Relaxed structures from a DFT study of an adlayer of PF3 on Al-terminated Ni2Al3(10-11)

They can include metastable forms and reference structures, such as a clean host or a free molecule. Learned potentials proposed many of the starting structures, and made any amorphous part.

A slab (Al60F3Ni30P), relaxed in rev-vdW-DF2 with the first 50 atoms held:
94
Lattice="11.7163 0 0 -5.5533 10.3166 0 0 0 25" pbc="T T F"
Al 5.361 1.13 6
Al 1.908 3.193 6
Al -1.546 5.256 6
Al 6.716 7.32 6
Al 3.262 9.383 6
Al 2.685 0.572 6.107
Al 8.154 1.882 6.054
Al -0.769 2.635 6.107
Al 4.7 3.946 6.054
Al 7.493 4.698 6.107
Al 1.246 6.009 6.054
Al 4.039 6.762 6.107
Al -2.208 8.072 6.054
Al 0.585 8.825 6.107
Al 6.055 10.136 6.054
Ni 9.837 0.777 7.418
Ni 6.383 2.841 7.418
Ni 2.929 4.904 7.418
Ni -0.524 6.967 7.418
Ni -3.978 9.031 7.418
Ni 7.162 0.221 7.528
Ni 3.708 2.284 7.528
Ni 0.254 4.348 7.528
Ni -3.2 6.411 7.528
Ni 5.063 8.474 7.528
Al 2.598 0.427 8.839
Al -0.856 2.49 8.839
Al 7.407 4.553 8.839
Al 3.953 6.617 8.839
Al 0.499 8.68 8.839
Al 5.391 1.179 8.892
Al 8.184 1.932 8.946
Al 1.937 3.243 8.892
Al 4.73 3.995 8.946
Al -1.517 5.306 8.892
Al 1.276 6.059 8.946
Al 6.746 7.369 8.892
Al -2.178 8.122 8.946
Al 3.292 9.433 8.892
Al 6.085 10.185 8.946
Ni 7.074 0.074 10.257
Ni 3.62 2.138 10.257
Ni 0.166 4.201 10.257
Ni -3.287 6.264 10.257
Ni 4.975 8.328 10.257
Ni 0.945 1.582 10.366
Ni 9.207 3.645 10.366
Ni 5.753 5.708 10.366
Ni 2.299 7.771 10.366
Ni -1.155 9.835 10.366
Al 4.656 3.872 11.643
Al -2.245 7.995 11.649
Al 6.01 10.05 11.643
Al 2.6 0.438 11.707
Al 8.089 1.793 11.673
Al 1.98 3.276 11.747
Al 7.394 4.57 11.703
Al 1.193 5.903 11.686
Al 3.984 6.642 11.725
Al 0.506 8.711 11.717
Al 3.325 9.483 11.707
Al 5.408 1.233 11.775
Al -0.812 2.551 11.753
Al -1.492 5.372 11.754
Al 6.78 7.404 11.777
Ni 9.111 3.49 13.104
Ni 2.208 7.612 13.12
Ni 9.873 0.856 13.172
Ni 0.807 1.399 13.225
Ni 2.974 4.982 13.172
Ni -1.269 9.68 13.211
Ni 6.451 2.927 13.324
Ni 5.63 5.525 13.274
Ni -0.429 7.043 13.284
Ni -3.917 9.104 13.288
Al 2.737 0.714 14.44
Al 1.783 3.249 14.444
Al 4.462 3.63 14.391
Al 7.602 4.802 14.425
Al -2.348 7.762 14.421
Al 3.219 9.407 14.357
Al 5.871 9.883 14.415
Al 5.447 1.087 14.475
Al -1.445 5.211 14.457
Al 6.653 7.327 14.48
Al 0.61 8.847 14.481
Al 8.127 1.753 14.589
Al 3.971 6.766 14.58
Al -0.937 2.538 14.66
Al 1.32 5.951 14.699
F 9.339 2.152 15.951
P 0.17 4.232 16.031
F 2.755 6.383 15.957
F 0.074 4.053 17.683

A slab (Al60F3Ni30P), relaxed in rev-vdW-DF2 with the first 50 atoms held:
94
Lattice="11.7163 0 0 -5.5533 10.3166 0 0 0 25" pbc="T T F"
Al 5.361 1.13 6
Al 1.908 3.193 6
Al -1.546 5.256 6
Al 6.716 7.32 6
Al 3.262 9.383 6
Al 2.685 0.572 6.107
Al 8.154 1.882 6.054
Al -0.769 2.635 6.107
Al 4.7 3.946 6.054
Al 7.493 4.698 6.107
Al 1.246 6.009 6.054
Al 4.039 6.762 6.107
Al -2.208 8.072 6.054
Al 0.585 8.825 6.107
Al 6.055 10.136 6.054
Ni 9.837 0.777 7.418
Ni 6.383 2.841 7.418
Ni 2.929 4.904 7.418
Ni -0.524 6.967 7.418
Ni -3.978 9.031 7.418
Ni 7.162 0.221 7.528
Ni 3.708 2.284 7.528
Ni 0.254 4.348 7.528
Ni -3.2 6.411 7.528
Ni 5.063 8.474 7.528
Al 2.598 0.427 8.839
Al -0.856 2.49 8.839
Al 7.407 4.553 8.839
Al 3.953 6.617 8.839
Al 0.499 8.68 8.839
Al 5.391 1.179 8.892
Al 8.184 1.932 8.946
Al 1.937 3.243 8.892
Al 4.73 3.995 8.946
Al -1.517 5.306 8.892
Al 1.276 6.059 8.946
Al 6.746 7.369 8.892
Al -2.178 8.122 8.946
Al 3.292 9.433 8.892
Al 6.085 10.185 8.946
Ni 7.074 0.074 10.257
Ni 3.62 2.138 10.257
Ni 0.166 4.201 10.257
Ni -3.287 6.264 10.257
Ni 4.975 8.328 10.257
Ni 0.945 1.582 10.366
Ni 9.207 3.645 10.366
Ni 5.753 5.708 10.366
Ni 2.299 7.771 10.366
Ni -1.155 9.835 10.366
Al 8.101 1.801 11.644
Al 4.66 3.85 11.642
Al 1.19 5.93 11.627
Al 2.616 0.452 11.728
Al -0.851 2.504 11.7
Al 1.955 3.297 11.745
Al 7.416 4.564 11.718
Al 3.974 6.647 11.706
Al 6.781 7.407 11.744
Al -2.26 7.996 11.653
Al 0.501 8.691 11.696
Al 5.994 10.036 11.665
Al 5.418 1.203 11.834
Al -1.496 5.346 11.768
Al 3.309 9.479 11.77
Ni 0.832 1.403 13.161
Ni 9.098 3.461 13.2
Ni 2.974 5.007 13.224
Ni 5.638 5.524 13.189
Ni 2.196 7.573 13.173
Ni -3.961 9.11 13.239
Ni -1.245 9.682 13.247
Ni 9.919 0.848 13.281
Ni 6.429 2.9 13.323
Ni -0.483 7.049 13.263
Al 8.006 1.565 14.393
Al -0.704 2.731 14.432
Al 1.936 3.162 14.423
Al 4.516 3.685 14.397
Al 1.068 5.704 14.39
Al 6.679 7.322 14.418
Al -2.372 7.843 14.428
Al 0.671 8.897 14.411
Al 2.672 0.59 14.514
Al 7.513 4.755 14.469
Al -1.592 5.261 14.47
Al 4.063 6.8 14.476
Al 3.307 9.337 14.466
Al 5.971 9.98 14.582
Al 5.344 1.122 14.708
F 5.136 1.016 16.415
F -5.269 10.253 16.417
P 2.084 0.093 16.816
F 1.854 1.544 17.499

A slab (Al60F3Ni30P), relaxed in rev-vdW-DF2 with the first 50 atoms held:
94
Lattice="11.7163 0 0 -5.5533 10.3166 0 0 0 25" pbc="T T F"
Al 5.361 1.13 6
Al 1.908 3.193 6
Al -1.546 5.256 6
Al 6.716 7.32 6
Al 3.262 9.383 6
Al 2.685 0.572 6.107
Al 8.154 1.882 6.054
Al -0.769 2.635 6.107
Al 4.7 3.946 6.054
Al 7.493 4.698 6.107
Al 1.246 6.009 6.054
Al 4.039 6.762 6.107
Al -2.208 8.072 6.054
Al 0.585 8.825 6.107
Al 6.055 10.136 6.054
Ni 9.837 0.777 7.418
Ni 6.383 2.841 7.418
Ni 2.929 4.904 7.418
Ni -0.524 6.967 7.418
Ni -3.978 9.031 7.418
Ni 7.162 0.221 7.528
Ni 3.708 2.284 7.528
Ni 0.254 4.348 7.528
Ni -3.2 6.411 7.528
Ni 5.063 8.474 7.528
Al 2.598 0.427 8.839
Al -0.856 2.49 8.839
Al 7.407 4.553 8.839
Al 3.953 6.617 8.839
Al 0.499 8.68 8.839
Al 5.391 1.179 8.892
Al 8.184 1.932 8.946
Al 1.937 3.243 8.892
Al 4.73 3.995 8.946
Al -1.517 5.306 8.892
Al 1.276 6.059 8.946
Al 6.746 7.369 8.892
Al -2.178 8.122 8.946
Al 3.292 9.433 8.892
Al 6.085 10.185 8.946
Ni 7.074 0.074 10.257
Ni 3.62 2.138 10.257
Ni 0.166 4.201 10.257
Ni -3.287 6.264 10.257
Ni 4.975 8.328 10.257
Ni 0.945 1.582 10.366
Ni 9.207 3.645 10.366
Ni 5.753 5.708 10.366
Ni 2.299 7.771 10.366
Ni -1.155 9.835 10.366
Al 8.1 1.806 11.649
Al 4.641 3.883 11.639
Al -2.235 7.987 11.639
Al 6.017 10.047 11.643
Al 2.621 0.441 11.711
Al 5.409 1.242 11.745
Al -0.835 2.523 11.712
Al 1.97 3.284 11.743
Al 7.41 4.579 11.707
Al 1.187 5.916 11.687
Al 3.968 6.656 11.742
Al 3.33 9.49 11.722
Al -1.5 5.349 11.759
Al 6.786 7.406 11.763
Al 0.53 8.728 11.761
Ni 9.894 0.873 13.233
Ni 0.839 1.385 13.2
Ni 9.095 3.458 13.213
Ni 2.96 4.983 13.242
Ni -0.465 7.028 13.249
Ni 2.178 7.593 13.235
Ni -1.247 9.627 13.246
Ni 6.439 2.943 13.256
Ni 5.618 5.531 13.251
Ni -3.926 9.116 13.263
Al 2.755 0.659 14.448
Al 5.406 1.09 14.419
Al 8 1.614 14.436
Al 1.868 3.195 14.421
Al 4.503 3.63 14.388
Al 7.559 4.816 14.443
Al -2.399 7.739 14.388
Al 3.237 9.387 14.372
Al 5.881 9.875 14.428
Al -0.734 2.675 14.474
Al -1.496 5.215 14.452
Al 6.644 7.339 14.455
Al 1.136 5.814 14.602
Al 3.994 6.752 14.588
Al 0.54 8.747 14.667
F 3.568 6.511 16.438
F 0.459 8.535 16.362
P 1.848 6.027 16.945
F 2.308 4.476 17.213

A slab (Al60F3Ni30P), relaxed in rev-vdW-DF2 with the first 50 atoms held:
94
Lattice="11.7163 0 0 -5.5533 10.3166 0 0 0 25" pbc="T T F"
Al 5.361 1.13 6
Al 1.908 3.193 6
Al -1.546 5.256 6
Al 6.716 7.32 6
Al 3.262 9.383 6
Al 2.685 0.572 6.107
Al 8.154 1.882 6.054
Al -0.769 2.635 6.107
Al 4.7 3.946 6.054
Al 7.493 4.698 6.107
Al 1.246 6.009 6.054
Al 4.039 6.762 6.107
Al -2.208 8.072 6.054
Al 0.585 8.825 6.107
Al 6.055 10.136 6.054
Ni 9.837 0.777 7.418
Ni 6.383 2.841 7.418
Ni 2.929 4.904 7.418
Ni -0.524 6.967 7.418
Ni -3.978 9.031 7.418
Ni 7.162 0.221 7.528
Ni 3.708 2.284 7.528
Ni 0.254 4.348 7.528
Ni -3.2 6.411 7.528
Ni 5.063 8.474 7.528
Al 2.598 0.427 8.839
Al -0.856 2.49 8.839
Al 7.407 4.553 8.839
Al 3.953 6.617 8.839
Al 0.499 8.68 8.839
Al 5.391 1.179 8.892
Al 8.184 1.932 8.946
Al 1.937 3.243 8.892
Al 4.73 3.995 8.946
Al -1.517 5.306 8.892
Al 1.276 6.059 8.946
Al 6.746 7.369 8.892
Al -2.178 8.122 8.946
Al 3.292 9.433 8.892
Al 6.085 10.185 8.946
Ni 7.074 0.074 10.257
Ni 3.62 2.138 10.257
Ni 0.166 4.201 10.257
Ni -3.287 6.264 10.257
Ni 4.975 8.328 10.257
Ni 0.945 1.582 10.366
Ni 9.207 3.645 10.366
Ni 5.753 5.708 10.366
Ni 2.299 7.771 10.366
Ni -1.155 9.835 10.366
Al 8.103 1.8 11.639
Al 4.654 3.856 11.637
Al 1.19 5.926 11.637
Al -2.256 7.988 11.639
Al 6.004 10.05 11.646
Al 2.608 0.447 11.714
Al -0.843 2.508 11.714
Al 7.42 4.579 11.719
Al 3.955 6.621 11.691
Al 0.515 8.704 11.719
Al 5.413 1.216 11.768
Al 1.961 3.282 11.771
Al -1.494 5.343 11.768
Al 6.777 7.406 11.771
Al 3.309 9.477 11.771
Ni 0.828 1.386 13.218
Ni 9.095 3.457 13.202
Ni 5.636 5.519 13.202
Ni 2.189 7.578 13.203
Ni -1.266 9.647 13.202
Ni 9.887 0.86 13.267
Ni 6.43 2.915 13.262
Ni 2.979 4.987 13.259
Ni -0.481 7.043 13.262
Ni -3.928 9.113 13.267
Al 7.99 1.611 14.416
Al 4.525 3.646 14.402
Al 1.066 5.713 14.403
Al 4.092 6.849 14.445
Al -2.368 7.799 14.416
Al 5.863 9.815 14.421
Al 2.73 0.641 14.467
Al 5.359 1.097 14.474
Al -0.73 2.708 14.468
Al 1.894 3.17 14.475
Al 7.518 4.748 14.479
Al -1.574 5.239 14.474
Al 6.733 7.28 14.475
Al 0.618 8.871 14.479
Al 3.22 9.379 14.476
P 3.934 6.564 16.86
F 4.565 5.28 17.543
F 2.509 6.514 17.555
F 4.593 7.654 17.792

A slab (Al60F3Ni30P), relaxed in rev-vdW-DF2 with the first 50 atoms held:
94
Lattice="11.7163 0 0 -5.5533 10.3166 0 0 0 25" pbc="T T F"
Al 5.361 1.13 6
Al 1.908 3.193 6
Al -1.546 5.256 6
Al 6.716 7.32 6
Al 3.262 9.383 6
Al 2.685 0.572 6.107
Al 8.154 1.882 6.054
Al -0.769 2.635 6.107
Al 4.7 3.946 6.054
Al 7.493 4.698 6.107
Al 1.246 6.009 6.054
Al 4.039 6.762 6.107
Al -2.208 8.072 6.054
Al 0.585 8.825 6.107
Al 6.055 10.136 6.054
Ni 9.837 0.777 7.418
Ni 6.383 2.841 7.418
Ni 2.929 4.904 7.418
Ni -0.524 6.967 7.418
Ni -3.978 9.031 7.418
Ni 7.162 0.221 7.528
Ni 3.708 2.284 7.528
Ni 0.254 4.348 7.528
Ni -3.2 6.411 7.528
Ni 5.063 8.474 7.528
Al 2.598 0.427 8.839
Al -0.856 2.49 8.839
Al 7.407 4.553 8.839
Al 3.953 6.617 8.839
Al 0.499 8.68 8.839
Al 5.391 1.179 8.892
Al 8.184 1.932 8.946
Al 1.937 3.243 8.892
Al 4.73 3.995 8.946
Al -1.517 5.306 8.892
Al 1.276 6.059 8.946
Al 6.746 7.369 8.892
Al -2.178 8.122 8.946
Al 3.292 9.433 8.892
Al 6.085 10.185 8.946
Ni 7.074 0.074 10.257
Ni 3.62 2.138 10.257
Ni 0.166 4.201 10.257
Ni -3.287 6.264 10.257
Ni 4.975 8.328 10.257
Ni 0.945 1.582 10.366
Ni 9.207 3.645 10.366
Ni 5.753 5.708 10.366
Ni 2.299 7.771 10.366
Ni -1.155 9.835 10.366
Al 8.099 1.806 11.638
Al -2.241 7.988 11.643
Al 6.001 10.052 11.644
Al 2.616 0.453 11.71
Al -0.838 2.522 11.718
Al 1.969 3.294 11.734
Al 4.634 3.859 11.685
Al 7.41 4.564 11.701
Al 1.194 5.908 11.699
Al 3.97 6.647 11.739
Al 6.789 7.417 11.739
Al 0.51 8.689 11.706
Al 5.422 1.222 11.768
Al -1.495 5.357 11.757
Al 3.305 9.483 11.763
Ni 0.829 1.39 13.185
Ni 9.1 3.449 13.192
Ni 5.653 5.541 13.192
Ni 2.203 7.6 13.201
Ni -1.269 9.66 13.202
Ni 9.883 0.868 13.264
Ni 6.399 2.954 13.305
Ni 2.963 4.996 13.273
Ni -0.43 7.034 13.296
Ni -3.904 9.117 13.259
Al 7.952 1.586 14.397
Al 1.876 3.208 14.389
Al 7.581 4.801 14.425
Al -1.464 5.196 14.435
Al 6.72 7.318 14.414
Al -2.35 7.759 14.405
Al 0.64 8.95 14.434
Al 5.899 9.858 14.422
Al 2.699 0.648 14.471
Al 5.276 1.177 14.46
Al -0.732 2.669 14.487
Al 3.277 9.358 14.457
Al 4.566 3.822 14.599
Al 4.056 6.784 14.566
Al 1.204 5.909 14.699
F 4.622 4.325 16.443
F 1.387 6.129 16.385
P 4.214 6.079 16.912
F 5.799 6.421 17.168

A slab (Al60F6Ni30P2), relaxed in rev-vdW-DF2 with the first 50 atoms held:
98
Lattice="11.7163 0 0 -5.5533 10.3166 0 0 0 25" pbc="T T F"
Al 5.361 1.13 6
Al 1.908 3.193 6
Al -1.546 5.256 6
Al 6.716 7.32 6
Al 3.262 9.383 6
Al 2.685 0.572 6.107
Al 8.154 1.882 6.054
Al -0.769 2.635 6.107
Al 4.7 3.946 6.054
Al 7.493 4.698 6.107
Al 1.246 6.009 6.054
Al 4.039 6.762 6.107
Al -2.208 8.072 6.054
Al 0.585 8.825 6.107
Al 6.055 10.136 6.054
Ni 9.837 0.777 7.418
Ni 6.383 2.841 7.418
Ni 2.929 4.904 7.418
Ni -0.524 6.967 7.418
Ni -3.978 9.031 7.418
Ni 7.162 0.221 7.528
Ni 3.708 2.284 7.528
Ni 0.254 4.348 7.528
Ni -3.2 6.411 7.528
Ni 5.063 8.474 7.528
Al 2.598 0.427 8.839
Al -0.856 2.49 8.839
Al 7.407 4.553 8.839
Al 3.953 6.617 8.839
Al 0.499 8.68 8.839
Al 5.391 1.179 8.892
Al 8.184 1.932 8.946
Al 1.937 3.243 8.892
Al 4.73 3.995 8.946
Al -1.517 5.306 8.892
Al 1.276 6.059 8.946
Al 6.746 7.369 8.892
Al -2.178 8.122 8.946
Al 3.292 9.433 8.892
Al 6.085 10.185 8.946
Ni 7.074 0.074 10.257
Ni 3.62 2.138 10.257
Ni 0.166 4.201 10.257
Ni -3.287 6.264 10.257
Ni 4.975 8.328 10.257
Ni 0.945 1.582 10.366
Ni 9.207 3.645 10.366
Ni 5.753 5.708 10.366
Ni 2.299 7.771 10.366
Ni -1.155 9.835 10.366
Al -2.226 8.004 11.626
Al 8.087 1.781 11.699
Al -0.831 2.534 11.726
Al 1.96 3.308 11.747
Al 4.623 3.854 11.71
Al 7.394 4.533 11.674
Al -1.494 5.371 11.719
Al 1.193 5.923 11.671
Al 3.967 6.643 11.71
Al 6.804 7.414 11.697
Al 0.519 8.73 11.746
Al 3.338 9.48 11.725
Al 6.013 10.039 11.665
Al 2.64 0.484 11.762
Al 5.399 1.232 11.832
Ni 0.833 1.434 13.119
Ni 9.128 3.49 13.089
Ni 5.676 5.57 13.113
Ni 9.903 0.843 13.22
Ni 2.952 5.02 13.205
Ni -0.457 7.036 13.164
Ni 2.219 7.627 13.166
Ni -3.916 9.091 13.171
Ni -1.278 9.665 13.292
Ni 6.412 2.958 13.363
Al 1.892 3.219 14.432
Al 7.589 4.819 14.388
Al -1.47 5.223 14.407
Al 6.648 7.378 14.351
Al -2.369 7.745 14.371
Al 3.297 9.385 14.386
Al 5.484 1.057 14.58
Al 8.121 1.782 14.622
Al -0.931 2.543 14.639
Al 4.058 6.727 14.573
Al 0.586 8.751 14.623
Al 6.015 9.994 14.572
Al 2.484 0.483 14.651
Al 4.615 4.053 14.708
Al 1.183 6.04 14.681
F 1.098 0.087 15.944
P 3.692 2.158 15.948
F 9.352 2.198 15.957
P 0.192 4.222 15.981
F 4.373 5.462 15.977
F 0.862 7.473 15.97
F 3.438 2.123 17.563
F 0.088 4.053 17.614

A slab (Al60F6Ni30P2), relaxed in rev-vdW-DF2 with the first 50 atoms held:
98
Lattice="11.7163 0 0 -5.5533 10.3166 0 0 0 25" pbc="T T F"
Al 5.361 1.13 6
Al 1.908 3.193 6
Al -1.546 5.256 6
Al 6.716 7.32 6
Al 3.262 9.383 6
Al 2.685 0.572 6.107
Al 8.154 1.882 6.054
Al -0.769 2.635 6.107
Al 4.7 3.946 6.054
Al 7.493 4.698 6.107
Al 1.246 6.009 6.054
Al 4.039 6.762 6.107
Al -2.208 8.072 6.054
Al 0.585 8.825 6.107
Al 6.055 10.136 6.054
Ni 9.837 0.777 7.418
Ni 6.383 2.841 7.418
Ni 2.929 4.904 7.418
Ni -0.524 6.967 7.418
Ni -3.978 9.031 7.418
Ni 7.162 0.221 7.528
Ni 3.708 2.284 7.528
Ni 0.254 4.348 7.528
Ni -3.2 6.411 7.528
Ni 5.063 8.474 7.528
Al 2.598 0.427 8.839
Al -0.856 2.49 8.839
Al 7.407 4.553 8.839
Al 3.953 6.617 8.839
Al 0.499 8.68 8.839
Al 5.391 1.179 8.892
Al 8.184 1.932 8.946
Al 1.937 3.243 8.892
Al 4.73 3.995 8.946
Al -1.517 5.306 8.892
Al 1.276 6.059 8.946
Al 6.746 7.369 8.892
Al -2.178 8.122 8.946
Al 3.292 9.433 8.892
Al 6.085 10.185 8.946
Ni 7.074 0.074 10.257
Ni 3.62 2.138 10.257
Ni 0.166 4.201 10.257
Ni -3.287 6.264 10.257
Ni 4.975 8.328 10.257
Ni 0.945 1.582 10.366
Ni 9.207 3.645 10.366
Ni 5.753 5.708 10.366
Ni 2.299 7.771 10.366
Ni -1.155 9.835 10.366
Al 8.134 1.799 11.634
Al 6.008 10.072 11.641
Al 2.607 0.485 11.725
Al 5.448 1.234 11.68
Al -0.836 2.514 11.74
Al 4.627 3.851 11.668
Al 7.459 4.613 11.743
Al 1.175 5.915 11.715
Al 3.947 6.62 11.687
Al 6.774 7.444 11.699
Al -2.26 7.967 11.68
Al 0.507 8.679 11.693
Al 1.953 3.293 11.775
Al -1.493 5.351 11.796
Al 3.325 9.477 11.78
Ni 6.427 2.929 13.135
Ni 5.672 5.541 13.08
Ni -3.919 9.118 13.134
Ni -1.264 9.699 13.099
Ni 9.072 3.454 13.249
Ni 2.229 7.625 13.162
Ni 9.897 0.844 13.285
Ni 0.834 1.4 13.303
Ni 2.974 4.995 13.291
Ni -0.481 7.081 13.27
Al 5.221 1.238 14.302
Al 7.895 1.529 14.361
Al 6.824 7.277 14.365
Al 5.898 9.758 14.388
Al -0.765 2.698 14.507
Al 1.97 3.188 14.465
Al -1.498 5.275 14.527
Al 4.186 6.766 14.452
Al 0.54 8.967 14.462
Al 3.245 9.34 14.548
Al 2.668 0.483 14.604
Al 4.672 3.84 14.575
Al 7.331 4.575 14.644
Al -2.274 8.109 14.65
Al 1.187 5.975 14.668
F 5.925 4.202 15.925
P -3.266 6.286 15.946
F -2.593 9.524 15.94
F 0.421 8.731 16.239
F 3.952 6.585 16.261
P 2.24 7.614 16.353
F 8.307 6.217 17.583
F 2.158 7.462 17.953

A slab (Al60F6Ni30P2), relaxed in rev-vdW-DF2 with the first 50 atoms held:
98
Lattice="11.7163 0 0 -5.5533 10.3166 0 0 0 25" pbc="T T F"
Al 5.361 1.13 6
Al 1.908 3.193 6
Al -1.546 5.256 6
Al 6.716 7.32 6
Al 3.262 9.383 6
Al 2.685 0.572 6.107
Al 8.154 1.882 6.054
Al -0.769 2.635 6.107
Al 4.7 3.946 6.054
Al 7.493 4.698 6.107
Al 1.246 6.009 6.054
Al 4.039 6.762 6.107
Al -2.208 8.072 6.054
Al 0.585 8.825 6.107
Al 6.055 10.136 6.054
Ni 9.837 0.777 7.418
Ni 6.383 2.841 7.418
Ni 2.929 4.904 7.418
Ni -0.524 6.967 7.418
Ni -3.978 9.031 7.418
Ni 7.162 0.221 7.528
Ni 3.708 2.284 7.528
Ni 0.254 4.348 7.528
Ni -3.2 6.411 7.528
Ni 5.063 8.474 7.528
Al 2.598 0.427 8.839
Al -0.856 2.49 8.839
Al 7.407 4.553 8.839
Al 3.953 6.617 8.839
Al 0.499 8.68 8.839
Al 5.391 1.179 8.892
Al 8.184 1.932 8.946
Al 1.937 3.243 8.892
Al 4.73 3.995 8.946
Al -1.517 5.306 8.892
Al 1.276 6.059 8.946
Al 6.746 7.369 8.892
Al -2.178 8.122 8.946
Al 3.292 9.433 8.892
Al 6.085 10.185 8.946
Ni 7.074 0.074 10.257
Ni 3.62 2.138 10.257
Ni 0.166 4.201 10.257
Ni -3.287 6.264 10.257
Ni 4.975 8.328 10.257
Ni 0.945 1.582 10.366
Ni 9.207 3.645 10.366
Ni 5.753 5.708 10.366
Ni 2.299 7.771 10.366
Ni -1.155 9.835 10.366
Al -2.249 7.983 11.631
Al 6 10.057 11.634
Al 2.602 0.435 11.687
Al 8.092 1.787 11.693
Al -0.84 2.52 11.719
Al 4.648 3.863 11.654
Al 7.409 4.547 11.691
Al 1.189 5.904 11.691
Al 3.948 6.612 11.689
Al 0.515 8.706 11.713
Al 3.338 9.476 11.73
Al 5.414 1.236 11.768
Al 1.969 3.281 11.794
Al -1.506 5.36 11.757
Al 6.765 7.403 11.776
Ni 9.859 0.879 13.242
Ni 0.835 1.399 13.184
Ni 9.124 3.462 13.189
Ni 5.659 5.543 13.184
Ni 2.188 7.616 13.162
Ni -1.266 9.655 13.167
Ni 6.449 2.931 13.276
Ni 2.971 4.997 13.277
Ni -0.437 7.043 13.257
Ni -3.932 9.1 13.259
Al 2.716 0.62 14.421
Al 4.564 3.722 14.433
Al 7.601 4.807 14.415
Al -1.367 5.158 14.423
Al 4.086 6.89 14.412
Al -2.363 7.731 14.372
Al 3.126 9.469 14.378
Al 5.841 9.842 14.377
Al 5.375 1.135 14.486
Al -0.77 2.563 14.548
Al 1.898 3.201 14.543
Al 6.707 7.307 14.486
Al 0.545 8.834 14.539
Al 8.068 1.8 14.675
Al 1.237 5.942 14.663
F 1.575 6.213 16.315
F 8.102 2.08 16.354
F -0.585 2.256 16.354
F 0.197 8.947 16.401
P 5.325 0.386 16.816
P 0.885 3.404 16.784
F -1.828 10.28 16.908
F 1.524 2.148 17.612

A slab (Al60F6Ni30P2), relaxed in rev-vdW-DF2 with the first 50 atoms held:
98
Lattice="11.7163 0 0 -5.5533 10.3166 0 0 0 25" pbc="T T F"
Al 5.361 1.13 6
Al 1.908 3.193 6
Al -1.546 5.256 6
Al 6.716 7.32 6
Al 3.262 9.383 6
Al 2.685 0.572 6.107
Al 8.154 1.882 6.054
Al -0.769 2.635 6.107
Al 4.7 3.946 6.054
Al 7.493 4.698 6.107
Al 1.246 6.009 6.054
Al 4.039 6.762 6.107
Al -2.208 8.072 6.054
Al 0.585 8.825 6.107
Al 6.055 10.136 6.054
Ni 9.837 0.777 7.418
Ni 6.383 2.841 7.418
Ni 2.929 4.904 7.418
Ni -0.524 6.967 7.418
Ni -3.978 9.031 7.418
Ni 7.162 0.221 7.528
Ni 3.708 2.284 7.528
Ni 0.254 4.348 7.528
Ni -3.2 6.411 7.528
Ni 5.063 8.474 7.528
Al 2.598 0.427 8.839
Al -0.856 2.49 8.839
Al 7.407 4.553 8.839
Al 3.953 6.617 8.839
Al 0.499 8.68 8.839
Al 5.391 1.179 8.892
Al 8.184 1.932 8.946
Al 1.937 3.243 8.892
Al 4.73 3.995 8.946
Al -1.517 5.306 8.892
Al 1.276 6.059 8.946
Al 6.746 7.369 8.892
Al -2.178 8.122 8.946
Al 3.292 9.433 8.892
Al 6.085 10.185 8.946
Ni 7.074 0.074 10.257
Ni 3.62 2.138 10.257
Ni 0.166 4.201 10.257
Ni -3.287 6.264 10.257
Ni 4.975 8.328 10.257
Ni 0.945 1.582 10.366
Ni 9.207 3.645 10.366
Ni 5.753 5.708 10.366
Ni 2.299 7.771 10.366
Ni -1.155 9.835 10.366
Al 1.196 5.922 11.628
Al -2.261 8.01 11.634
Al 8.1 1.79 11.66
Al -0.851 2.506 11.688
Al 1.963 3.299 11.718
Al 4.64 3.84 11.698
Al 7.397 4.548 11.684
Al -1.496 5.357 11.737
Al 3.975 6.646 11.732
Al 6.79 7.412 11.732
Al 0.507 8.709 11.717
Al 6.009 10.038 11.68
Al 2.643 0.471 11.755
Al 5.415 1.231 11.787
Al 3.325 9.475 11.774
Ni 0.872 1.442 13.138
Ni 9.097 3.525 13.109
Ni 5.649 5.552 13.111
Ni 2.223 7.587 13.146
Ni 9.925 0.837 13.249
Ni 2.965 4.944 13.203
Ni -0.524 7.043 13.215
Ni -3.942 9.116 13.175
Ni -1.249 9.668 13.284
Ni 6.423 2.919 13.354
Al -0.811 2.656 14.423
Al 1.739 3.292 14.421
Al 7.528 4.809 14.425
Al -1.505 5.215 14.43
Al 1.117 5.846 14.384
Al 6.635 7.364 14.428
Al -2.421 7.799 14.403
Al 5.643 0.961 14.505
Al 8.161 1.763 14.464
Al 0.613 8.707 14.485
Al 3.18 9.419 14.492
Al 3.985 6.582 14.631
Al 2.587 0.492 14.666
Al 4.631 3.9 14.692
Al 6.082 10.105 14.662
P 4.92 8.388 15.924
F 1.211 0.145 15.971
F 4.353 5.28 15.967
P 3.628 2.157 16.191
F 5.311 1.118 16.297
F 1.958 3.125 16.263
F 4.916 8.262 17.565
F 3.575 2.074 17.788
